| crystal | symmetry | system | method | remark | result |
|---|---|---|---|---|---|
| tetragonal Cu19Pd | No. 123 | Li-on-Cu substitution (site 3 of 8), dopant: Li, 5.26% | r2SCAN meta-GGA | doubtful: the k-mesh, or the interpolation on it, may be too coarse | lattice constant a 3.616 Å; lattice constant c 17.84 Å |
| tetragonal ordered In0.5Ga0.5As0.5Sb0.5 | No. 115 | Pb-on-Ga substitution, dopant: Pb, 25% | r2SCAN meta-GGA | - | lattice constant a 4.414 Å; lattice constant c 12.39 Å; mean distance from the doped site to its 4 nearest neighbours 2.867 Å; change in volume per atom 5.022 % |
| cubic AlNbRu2 | No. 225 | Sb-on-Ru substitution, dopant: Sb, 12.5% | r2SCAN meta-GGA | - | lattice constant a 6.240 Å; mean distance from the doped site to its 8 nearest neighbours 2.779 Å; change in volume per atom 4.194 % |
| Cu2CoSnSe4 | I-42m | Zn substituting for Cu, 1 in 8 | r2SCAN meta-GGA | - | lattice constant a 5.684 Å; lattice constant c 11.32 Å; mean distance from the doped site to its 4 nearest neighbours 2.463 Å; change in volume per atom 1.131 % |
| Nb2Co3Ge | P63/mmc | - | r2SCAN meta-GGA | - | lattice constant a 4.855 Å; lattice constant c 7.596 Å; density 9.324 g/cm³; mean distance to the nearest neighbour 2.484 Å; shortest distance between two atoms 2.351 Å |
| monoclinic KS4SiY | No. 4 | Bi-on-Si substitution, sublattice concentration 1/4 | r2SCAN meta-GGA | - | lattice constant a 6.566 Å; lattice constant b 6.734 Å; lattice constant c 8.645 Å; mean distance from the doped site to its 4 nearest neighbours 2.550 Å; change in volume per atom 4.449 % |
| FeCoNi4 | Pmm2 | - | r2SCAN meta-GGA | - | lattice constant a 2.468 Å; lattice constant b 3.535 Å; lattice constant c 7.406 Å |
| monoclinic Bi2Cd9Mg6Se13 | No. 8 | far configuration | r2SCAN meta-GGA | - | lattice constant a 13.81 Å; lattice constant b 13.12 Å; lattice constant c 10.43 Å; shortest distance between the two Bi atoms 6.894 Å |